rev-vdW-DF2 predicts that the reaction Al(dmap)Cl2* → Al(dmap)Cl* + Cl* on Al-terminated θ-CuAl2(001) (dmap: 1-dimethylamino-2-propoxide) (remark: this method missed its lab check) has an energy barrier for the surface reaction from the adsorbed initial state of 0.35 eV and a TS energy vs. gas-phase reactant of -1.50 eV.